SiC: 4H-SiC with 2 Al and 3 C added, and 2 Si removed, in charge state −1, structure 08fc70 was studied in PBEsol, where its energy from the start equals -8.01 eV.

Within r²SCAN+rVV10, the (100) face of Cu1 Fe2 S6 (P2_1/c, #14) (spin-paired calculation) is found to have a surface energy of 1.0 J/m2.

Within DFT-PBE, BaPtCd2 (Cmcm) is found to have a density of 8.65 g/cm³, an energy above competing phases of -22 meV/atom, a cohesive energy of 2.76 eV/atom and a states at Fermi level of 0.50 per eV per atom.

Within PBEsol barriers and modes in the five-frequency model, Sb impurity in Cu at 365 °C and −1.5 GPa (remark: positive pressure is hydrostatic tension) is found to have a log10 of the solute's D in cm²/s of -16.18.

Si(001) + 1 C + 2 F + 1 H − 1 Si (structure 401387) was studied in PBEsol, where its energy from the start equals -7.15 eV.

Within PBEsol rigid separation, WC/HfO2 (2.3 nm)/SiO2 (0.7 nm) with 3 N in the oxygen plane is found to have a work of separation of 7.09 J/m².

The (001) surface of CsCaAl6Ge2 (P4/mmm) (another cut) was studied in DFT-PBE, where its surface energy equals 0.4 J/m2.

Within hybrid DFT (HSE06), Br2 C1 Sc2 (P3m1, #156) is found to have a computed band gap of 1.6 eV.

BCl3 (T = 100 °C) was studied in B3LYP-D3(BJ) energies with OrbMol vibrations in transition-state theory and a hole-coating simulation, where its log10 of the slower surface's coated share equals -4.19.

Al1 I3 Te1 Tl2 (P2_1, #4) was studied in DFT (r2SCAN), where its density equals 5.38 g/cm³, its energy above competing phases equals 45 meV/atom and its cohesive energy equals 2.66 eV/atom.

tantalum-doped WS2 with a dopant concentration of 10^20.7 cm⁻³, grown at 1100 °C and anion share 0.6 was studied in r²SCAN (remark: in holes, at the solubility limit), where its log10 of the doping limit per cm³ equals 20.82.

Within PBE-D3(BJ), MER-type SiO2 at 270 K and 1 bar is found to have an energy above the quartz form of 13.1 kJ/mol per T.